tribarium silicate (Ba$_3$SiO$_5$) (space group P$\bar{4}$3m), Bi$_{Si}$ center, substituted fraction x = 1/4 by DD-r2SCANH → calculated gap between the highest occupied and lowest unoccupied levels 3.125 eV, total magnetic moment per cell 1 Bohr magnetons, max. atomic spin moment m$_s$ 0.219 Bohr magnetons
ZrTi$_2$O$_6$ (space group C2), neutral V$_{O}$ center (site 2 of 3), 36-site supercell by evGW@r2SCAN → calculated gap between the highest occupied and lowest unoccupied levels 4.476 eV
Ac$_3$O$_4$I (space group P4/mmm), neutral V$_{I}$ center, 32-site supercell by r2SCAN+D3(BJ) → calculated gap between the highest occupied and lowest unoccupied levels 0.000 eV
Hg$_2$Zn$_3$Se$_3$Te$_2$ (space group Cm), Mg$_{Zn}$ center (site 1 of 3), substituted fraction x = 1/9 by PBEsol → calculated gap between the highest occupied and lowest unoccupied levels 0.000 eV
RbKSn$_2$Bi$_2$ (space group P3m1), neutral V$_{Bi}$ center (site 1 of 2), 24-site supercell by PBEsol → calculated gap between the highest occupied and lowest unoccupied levels 0.000 eV
Ti$_4$SnTe$_8$ (space group R$\bar{3}$m), neutral N$_{i}$ center, 26-site supercell by r2SCAN (remark: doubtful: the moment doesn't fit the electron count, so bands are partly filled on this k-mesh) → calculated gap between the highest occupied and lowest unoccupied levels 0.000 eV
InAlAsSb (space group P3m1), Sn substituting for As (next to 1 Al and 3 In), 1 in 8 by PBEsol → calculated gap between the highest occupied and lowest unoccupied levels 0.000 eV
Sb$_4$Te$_3$ (space group R$\bar{3}$m), Se$_{Te}$ center (site 1 of 3), x_Se = 16.7% by rVV10 → calculated gap between the highest occupied and lowest unoccupied levels 0.000 eV